DFT results

ScTiCoIr (F-43m) by DFT (r2SCAN) -> permittivity at 633 nm (ε1) 14, permittivity at 633 nm (ε2) 22
La5AlTe4 (I4/m) by r2SCAN+rVV10 -> permittivity at 633 nm (ε1) 1.5, permittivity at 633 nm (ε2) 7.7
SrCaZn (P4/mmm) by DFT (r2SCAN) -> permittivity at 633 nm (ε1) -11, permittivity at 633 nm (ε2) 7.9
CoP (Cmc21) by DFT (r2SCAN) -> permittivity at 633 nm (ε1) 9.8, permittivity at 633 nm (ε2) 24
Sr2Rh2Cd (Immm) by DFT (r2SCAN) -> permittivity at 633 nm (ε1) -1.2, permittivity at 633 nm (ε2) 14
YNi2Ge (P63/mmc) by DFT (r2SCAN) -> permittivity at 633 nm (ε1) -1.2, permittivity at 633 nm (ε2) 12
Li4CuZnGa2 (P-4m2) by DFT (r2SCAN) -> permittivity at 633 nm (ε1) -12, permittivity at 633 nm (ε2) 2.3
Heusler Pd2MnIn by DFT (r2SCAN) -> permittivity at 633 nm (ε1) -4.7, permittivity at 633 nm (ε2) 7.1
HgTl2S (R3m) by r2SCAN+rVV10 -> permittivity at 633 nm (ε1) 16, permittivity at 633 nm (ε2) 15
CaZrPt2As2 (P63/mmc) by DFT (r2SCAN) -> permittivity at 633 nm (ε1) 7.8, permittivity at 633 nm (ε2) 9.9
La2Al7 (P-3m1) by DFT (r2SCAN) -> permittivity at 633 nm (ε1) -5.1, permittivity at 633 nm (ε2) 34
Po (R-3m) by r2SCAN+rVV10 -> permittivity at 633 nm (ε1) -30, permittivity at 633 nm (ε2) 1.7